Compound; Symmetry; Functional; Formation energy from the elements [eV atom⁻¹]
Sc2ZrSi2; P4/mbm; r2SCAN meta-GGA; -0.75
K3PmSm2Se6; C2/m; r2SCAN+rVV10; -2.05
C13H11NO3S; P-1; r2SCAN+rVV10; -0.08
TiPdB; Cmcm; r2SCAN meta-GGA; -0.81
Cs3BaCd2Cl9; P-3m1; r2SCAN+rVV10; -2.12
SrGa3Al9O19; P63/mmc; r2SCAN meta-GGA; -3.06
RbK2As; Fm-3m; r2SCAN+rVV10; -0.46
SrPd3Cu2; P6/mmm; r2SCAN meta-GGA; -0.39
C16H14Cl2N4OZn; P-1; r2SCAN+rVV10; -0.07
MgTaCo4; F-43m; r2SCAN meta-GGA; -0.02
Y3AgZn8; R3m; r2SCAN meta-GGA; -0.32
SrCrSn(PO4)3; R-3; r2SCAN+U; -2.61
CaRhGa4; Pmma; r2SCAN meta-GGA; -0.58
SrCa2Sn9; P4/mmm; r2SCAN meta-GGA; -0.36
SrMg11Al; C2/m; r2SCAN meta-GGA; -0.04
BaTaSe3; P21/c; r2SCAN+rVV10; -1.43
Ca3AgZn; P21/m; r2SCAN meta-GGA; -0.23
Zr6AsCl15; Im-3m; r2SCAN meta-GGA; -2.01
Zr2Mo4In3C3; C2/c; r2SCAN meta-GGA; -0.35
MgAgAu; Cmcm; r2SCAN meta-GGA; -0.37
Sr3Zn2In9; Immm; r2SCAN meta-GGA; -0.39
K2CdVCl6; Fm-3m; r2SCAN+U+rVV10; -1.77
Sr3Sn2; P4/mbm; r2SCAN meta-GGA; -0.70
K2BaHg2Se4; C2/m; r2SCAN+rVV10; -1.13